Calculated properties

beta-Ga2Se3 (space group Cc), neutral Se vacancy (site 3 of 3), 30-atom cell / PBEsol / mean outward shift of the defect site's first shell of neighbours: -0.113 Å / largest shift of a host atom: 0.697 Å
LuScSi2O7 (space group C2), neutral Si monovacancy (VSi), cell size N_atoms = 33 / AM05 / net spin moment of the cell: 4 μB / largest spin moment on one atom: 0.822 μB
HfSiO4 (space group I-4m2) / PBE (remark: doubtful) / hole mass (harmonic mean over directions): 4.975 m_e
ordered Al0.5Ga0.5P (001) (space group Pmmn), 21.6 Å thick film / RPBE / density of states within about 0.2 eV of the Fermi level: 0.376 states/eV per atom
LaIrSi3 (space group I4mm), (100) surface, 4.3 Å film / PBE / density of states within about 0.2 eV of the Fermi level: 0.656 states/eV per atom
ordered HgSe0.5Te0.5 (110) (space group Pmc21), 7.7 Å thick film / PBE / electron affinity: 4.29 eV
body-centered cubic K (111), 12.2 Å thick film / PBE / surface energy: 0.13 J/m² [expt.: K (bcc, Im-3m): mean surface energy = 0.149 J/m²]
NbWMo2S8 (space group Pm), sheet, 2 layers / r2SCAN / density of states within about 0.2 eV of the Fermi level: 0.290 states/eV per atom
PdCoOSe (11-20) (space group R3m), 9.5 Å thick film / PET-MAD-S 1.6 (machine-learned potential) / surface energy: 0.85 J/m²
La3Pb7 (010) (space group Cmmm), 13.0 Å thick film / PBEsol / surface energy: 0.71 J/m²
ordered AlSe0.5S0.5 (space group R3m), Fe-on-Al substitution (FeAl) (site 2 of 4), Fe doping level: 6.25% / LDA (remark: doubtful: the moment doesn't fit the electron count, so bands are partly filled on this k-mesh) / net spin moment of the cell: 3.236 μB / largest spin moment on one atom: 2.913 μB
In2TeSe (space group R3m), sheet, 3 layers / PW91 / mean electron effective mass: 0.13 electron masses
body-centered tetragonal ZnO (100), 5.6 Å thick film / LDA / calculated smallest direct gap: 1.439 eV [expt.: bulk ZnO (wurtzite, P63mc): band gap = 3.2 eV]
ordered Sn0.5Ge4Si1.5Pb (space group Cm) / PET-OMat-S (machine-learned potential) / formation energy: 0.15 eV per atom
CdI2-type MgI2 (space group P-3m1), sheet, 1 layer / r2SCAN+D3(BJ) / mean distance to the nearest neighbour: 2.925 Å / height between the outermost atoms: 3.341 Å / lattice constant a: 4.159 Å
NiCu5 (010) (space group C2/m), 15.1 Å thick film / PBEsol / surface energy: 1.95 J/m²
ordered Sn0.1Ge0.9 (space group R3m), Ga-on-Sn substitution (GaSn), substituted fraction x = 1/4 / PBEsol / substitution energy: -0.35 eV
BiSbSeTe2 (space group R3m), isolated sheet, 2-layer slab / optB88-vdW (remark: doubtful) / electron affinity: 4.76 eV
rhombohedral CsGeCl3 (space group R3m), (11-20) surface, 3.9 Å film / r2SCAN / surface energy: 0.12 J/m²
Ti2OS2 (11-20) (space group P-6m2), 5.0 Å thick film / PBE / work function: 4.22 eV
HfZr2N3 (space group P-3m1) / PET-OMAD-S (machine-learned potential) (remark: without LO-TO splitting) / highest zone-center phonon frequency: 551 cm⁻¹
ordered Mg0.5Cd0.5Se (space group P3m1), Sb-on-Se substitution (SbSe) (next to 3 Cd and 1 Mg), substituted fraction x = 1/18 / r2SCAN / lattice constant a: 4.281 Å / lattice constant c: 7.033 Å / mean distance from the doped site to its 4 nearest neighbours: 2.768 Å / change in volume per atom: 1.185 %
Sn2Hf3GeSi2O16 (space group Pmm2) / MACE-MPA-0 (machine-learned potential) / shear modulus (Hill average): 102.1 GPa / Young's modulus (Hill average): 262.8 GPa / highest zone-centre vibration of the computed cell: 850.4 cm⁻¹ / energy of mixing from SnGe2SiO8 and SnHf2SiO8 in the Imm2 structure: 13.98 meV/atom
ordered Mg0.6Zn0.4O (space group C2/m) / SevenNet-0 (machine-learned potential) / formation energy: -2.18 eV per atom